Computed values

At the DFT-r2SCAN level, a L12 Ni3Ge(110) slab (Pm-3m) (outermost layer half a layer of Ni, subsurface NiGe) shows a tensile surface stress averaged over directions of 1.8 N/m.
According to DFT-HSE06, antisite antimony on the tellurium sublattice (SbTe) in ZnAlSbTe (R3m) has a transition level above valence band (0/-1) of 0.05 eV and a transition level below conduction band (0/-1) of 2.00 eV.
At the DFT-r2SCAN level, a neutral O vacancy in Zr3TiO8 (I-42m) (site 8i at 0.22 0.22 0.41, O-rich) shows a unrelaxed formation energy of 6.19 eV and a change of net moment of 0.0 μB.
At the r²SCAN+rVV10 level, a MgTe(110) slab (P4_2/mnm) (outermost layer half a layer of Mg2Te2, subsurface Mg, from the bulk band edges) shows an electron affinity of 3.36 eV.
At the DFT-r2SCAN level, a Mn6Ge2B(10-10) slab (P-62m) (outermost layer Mn, subsurface Ge) shows a moment within spheres of topmost atoms (Mn) of 3.88 μB.
According to DFT-HSE06, substitutional silver on the cadmium site (AgCd) in CdTe has a transition level above valence band (0/-1) of 0.16 eV and a transition level below conduction band (0/-1) of 1.35 eV. In the lab, CdTe (F-43m) shows a defect level above the valence band of 0.107 eV (for Ag, acceptor, substitutional on Cd site).
According to r²SCAN+rVV10, C14H12CdN6O2S2 (P2_1/c) has a layer electron affinity of 3.36 eV, a layer thickness between outermost nuclei of 11.59 Å, a layer spacing in the crystal of 10.80 Å and a shortest contact between layers of 1.90 Å.
At the r²SCAN+rVV10 level, TaNi2TeSe (Pnma) shows a nearest neighbours (Ni–Se) of 2.35 Å, a nearest neighbours (Ni–Te) of 2.53 Å and a nearest neighbours (Ta–Se) of 2.65 Å.
According to DFT-r2SCAN, a marcasite-type RuN2(010) slab (outermost layer N, subsurface Ru) has a surface energy of 1.60 J/m2.
At the r²SCAN with HSE06 band edges level, interstitial F in KCaF3 (Pnma) shows a transition level above valence band (+1/0) of 0.85 eV, a transition level below conduction band (+1/0) of 8.11 eV, a transition level above valence band (0/-1) of 2.55 eV and a transition level below conduction band (0/-1) of 6.42 eV.
According to r²SCAN with HSE06 band edges, substitutional vanadium on the lanthanum site in LaHPo (P-6m2) has a transition level above valence band (+1/-1) of 1.47 eV and a transition level below conduction band (+1/-1) of 0.76 eV.
At the DFT-r2SCAN level, interstitial chlorine (Cl_{i}) diffusion in ZrO2 (monoclinic, singly positive) (remark: The r2SCAN search in 96 sites also met a path whose top is at only about 1.2 eV; this method missed its lab check) shows a migration barrier (within the (1 0 0) plane) of 1.46 eV.